Simulation summary

At the PBEsol ΔSCF on r2SCAN geometries level, a nearest-neighbor S_C–Al_C pair in cubic diamond (carbon) (charge +1, atom: C with 3 C at 1.52 to 1.54 Å and 1 S at 1.70 Å, 1.7 Å from the defect) (remark: such values missed their lab check; one k-point can split like atoms by about 0.3 eV) shows a C 1s core-level shift (CLS) referenced to the ideal bulk crystal of 1.44 eV.
At the rev-vdW-DF2 level, Al(CH2CHCH2)(CH3)2 adsorbed on Al-terminated NiAl(100) (remark: this method missed its lab check on binding energies) shows a G_ads (harmonic), 10 Pa, 200 °C of -1.20 eV, a G_ads (harmonic), 10 Pa, 300 °C of -0.89 eV and a G_ads (harmonic), 10 Pa, 400 °C of -0.58 eV.
According to RPBE//rev-vdW-DF2, *CHCHCCHCHCHCO → *CHCHCCHCHCHC + *O over Rh(100) has an activation energy (Ea) relative to the adsorbed reactant state of 1.49 eV.
According to PBEsol ΔSCF on r2SCAN+rVV10 geometries, a C atom (bonded to 3 H and N; one of 8 alike) of intact adsorbed Hf(NMe2)4 on surface-hydroxylated m-HfO2(001) (7.6 OH_br/nm²) (surface concentration Γ = 0.95 nm⁻²) (remark: not checked against measurements; at best metastable, as a reacted form is lower) has a core-level C 1s binding-energy shift relative to C bonded to 3 H and N in gaseous Hf(NMe2)4, a mean over 8 such atoms of -0.56 eV.
At the harmonic transition-state theory on r2SCAN+rVV10//rev-vdW-DF2 level, the reaction SiH2Cl2* → SiH2Cl* + Cl* on Si-terminated tetragonal WSi2(112) precovered with 12.9 O per nm² (1.24 nm² cell) (remark: the same calculation in rev-vdW-DF2 missed its lab check on clean surfaces' barriers; the surface itself rearranges; the barrier may be too high, as the path starts above the reactants' lowest state; the layer rearranges into a higher form than its reference, and a lower one may exist; may include a further rebuilding of the surface) shows a base-10 logarithm of the forward reaction rate constant in s⁻¹ at 200 °C of -13.6, a base-10 logarithm of the forward reaction rate constant in s⁻¹ at 300 °C of -9.2, a base-10 logarithm of the forward reaction rate constant in s⁻¹ at 400 °C of -6.1 and a log10 of the reverse rate coefficient in s⁻¹ per surface site at 300 °C, for unit coverages of the reacting species of -11.2.
At the rev-vdW-DF2 level, CH3C(ads) on RuAl(110), mixed Al–Ru termination (cell cross-section 1.01 nm^2) (remark: a forced packing, past saturation) shows an electron work function at a surface coverage of 11.8 nm⁻² of 3.15 eV and an average net Bader charge on each adsorbate at 11.8 nm^-2 of -0.81 e.
At the r2SCAN level, a Ga atom (bonded to 5 O; 3.46 Å from the defect) at an O vacancy holding one H (charge +1; as H on metal; the missing O was bonded to 1 In and 2 Ga; nearest metals Ga at 1.7 Å, Ga at 1.8 Å, In at 2.6 Å, Ga at 3.3 Å and In at 3.7 Å) in In-Ga-O in the amorphous phase (In:Ga at. ratio 1:5) (remark: not checked against measurements; a learned potential made the glass; without the cell's charged background, about 0.2 eV higher per unit of positive charge; with the core hole its sign may differ) shows an initial-state ΔBE(Ga 1s) vs. the Ga mean in the defect-free film of 0.03 eV and a defect-induced initial-state shift in the Ga 1s binding energy of the same atom of 0.03 eV.
According to r2SCAN+rVV10, isolated Zn atom on substrate-free 1T-HfS2 single layer with a cross-layer S vacancy pair on nearest-neighbour top and bottom sites (at its adsorption site) has a shortest Zn–S distance d_min of 2.58 Å.